DFT results

Within optB88-vdW//r2SCAN+rVV10, the reaction [C4H9S]* + HfCl4 → Cl* + [C4H9S]HfCl3* at a full inhibitor layer of butanethiol (bound by BuSH + OH* → C4H9S* + H2O; 3.8 per nm²) on HfO2(-111) (monoclinic, hydroxylated, terminal OH 2.3/nm², bridging OH 2.3/nm²) (simulation cell cross-section 1.31 nm²) (remark: not checked against measurements) is found to have a reaction energy (from the separated reactants to the separated products) of 0.57 eV.